DFT results

HISS run on N on O's site in amorphous InGaZnO4 of low density (5.53 g/cm³), at an O site originally bonded to Zn at 1.84 Å, Zn at 1.87 Å, In at 2.11 Å (remark: a learned potential made the glass; not checked against measurements, and a related check on crystals missed; a single hole may be bound too weakly; one site in one model; may include the glass's own relaxation) finished: donor ionization energy (1+/0) = 1.25 eV, (0/1-) defect level below the bottom of the conduction band = 0.94 eV, (1+/0) defect level above the top of the valence band = 2.31 eV, acceptor ionization energy (0/1-) = 2.62 eV
DD-PBE0 run on an interstitial O2 molecule in amorphous In-Zn oxide (In:Zn = 2:1), mean over sites beside voids (remark: a learned potential made the glass; not checked against measurements, and a related check on crystals missed) finished: (0/2-) defect level below the bottom of the conduction band = 0.74 eV, (0/1-) defect level below the bottom of the conduction band = 0.92 eV, (1-/2-) defect level below the bottom of the conduction band = 0.55 eV